Computed values

* a-Al2O3/a-InGaZnO4 stack, Ga atom (bonded to 4 O at 1.88 to 2.13 Å and 1 N at 1.95 Å; bonded to the added N; 1.1 Å into the amorphous InGaZnO4 from the interface) at an O vacancy with added N (charge 0; spin moment 1 μB; 0.6 Å into the amorphous InGaZnO4 from the interface) in a stack: DFT-HSE06 (remark: one small model of the interface) q_IAO(Ga) in the ground state 1.03 e
* polar-oriented GaN with SiO2 overlayers, Ga atom (bonded to 3 N at 1.93 to 1.95 Å; 1.9 Å from the defect's centre; 5.9 Å into the GaN from the interface at the Ga face (0001) of GaN) at an N vacancy (charge +1; 5.9 Å into the GaN from the interface at the N face (000-1) of GaN) in a stack: DFT-HSE06 (remark: one small model of the interface) q_IAO(Ga) in the ground state 0.68 e
* amorphous HfO2 on amorphous InGaZnO4, Ga atom (bonded to 4 O at 1.83 to 1.85 Å; 5.9 Å into the amorphous InGaZnO4 from the interface) in a stack: DFT-HSE06 (remark: one small model of the interface) q_IAO(Ga) in the ground state 1.03 e